Calculated properties

With LDA, we obtain for IrGe in Pnma (+1% biaxial strain in the (001) plane, other dimensions held) a DOS within ~0.2 eV of EF of 0.541 states/eV per atom.
Calculations on cubic Laves phase erbium dialuminide with r2SCAN yield a DOS within ~0.2 eV of EF of 0.947 states/eV per atom, a spin polarization ratio near the Fermi energy of -49.32 %, a shear modulus (VRH average) of 69.63 GPa, a Hill-averaged Young's modulus of 163.3 GPa, an elastic stiffness coefficient c11 of 187.1 GPa and an elastic stiffness coefficient c12 of 31.14 GPa.
Calculations on V2O5 in I4/mmm (on the lattice of Ta2O5) with LDA yield a DOS within ~0.2 eV of EF of 0.397 states/eV per atom.
Calculations on CoNiGeSi in P4mm (-3% biaxial strain in the (100) plane) with LDA yield a DOS within ~0.2 eV of EF of 0.500 states/eV per atom, a Fermi-surface average of vF of 3.318 10⁵ m/s, a strain-induced change in total energy of 11.11 meV/atom and a mean in-plane normal stress in the tension-positive convention of -5.344 GPa.
Calculations on InZn3 in Pmm2 with revTPSS yield a DOS within ~0.2 eV of EF of 0.340 states/eV per atom and a Fermi-surface average of vF of 11.46 10⁵ m/s.
With r²SCAN+rVV10, we obtain for TiMoCo in Ima2 a DOS within ~0.2 eV of EF of 0.980 states/eV per atom.
With PBE, we obtain for PtPdSi2 in Pmn21 (uniaxial [010] strain of +2%, laterally clamped) a DOS within ~0.2 eV of EF of 0.247 states/eV per atom, a strain-induced change in total energy of 4.828 meV/atom and a uniaxial stress (tension positive) of 4.771 GPa.
With r2SCAN, we obtain for ordered PtGe0.25Si0.75 in R3m a DOS within ~0.2 eV of EF of 0.179 states/eV per atom.
Calculations on B20 PtAl in P213 (at 3 GPa) with r2SCAN (remark: doubtful) yield a DOS within ~0.2 eV of EF of 0.151 states/eV per atom.
Calculations on MnFeSb in P-62m with LDA yield a DOS within ~0.2 eV of EF of 0.566 states/eV per atom, a spin polarization ratio near the Fermi energy of -19.50 % and a maximum local spin moment of 3.275 Bohr magnetons.
Calculations on NiAg in P4/mmm (on the lattice of NiCu) with LDA (remark: doubtful) yield a DOS within ~0.2 eV of EF of 0.807 states/eV per atom.
With PBEsol, we obtain for ordered Ta0.5Nb0.5W in P2/m (+2% biaxial strain parallel to (001)) a DOS within ~0.2 eV of EF of 0.698 states/eV per atom, a strain-induced change in total energy of 14.02 meV/atom and a mean in-plane normal stress in the tension-positive convention of 7.014 GPa.
Calculations on CdI2-type rhodium ditelluride with revPBE yield a DOS within ~0.2 eV of EF of 0.597 states/eV per atom and a Fermi-surface average of vF of 5.324 10⁵ m/s.
With PBE+D3(BJ), we obtain for ordered TiS1.5Se0.5 in P3m1 (in the unit cell of Mo2S3Se) a DOS within ~0.2 eV of EF of 0.366 states/eV per atom.
Calculations on cubic perovskite CaMoO3 in Pm-3m with WC yield a DOS within ~0.2 eV of EF of 0.366 states/eV per atom.
With PBEsol, we obtain for chromium gallium carbide MAX phase in P63/mmc (uniaxial strain ε = -1.5% along [1-100]) a DOS within ~0.2 eV of EF of 0.800 states/eV per atom, a strain-induced change in total energy of 2.430 meV/atom and a uniaxial stress (tension positive) of -4.671 GPa.